Computed values

compound & symmetry & method & result \\
\hline
TlLuTa2O8 & P2 & DD-r2SCANH with spin-orbit coupling & calculated energy band gap 4.64 eV \\
antiperovskite Ni$_3$ZnC & - & DFT (PBE) & mean atomic volume 10.7 A^3/atom \\
Li$_2$PtGe & F$\bar{4}$3m, #216 & r2SCAN meta-GGA & K$_0$ 99 GPa \\
Rb$_2$ICl$_2$ & Cmmm, #65 & DFT (PBE) & mean atomic volume 51.1 A^3/atom \\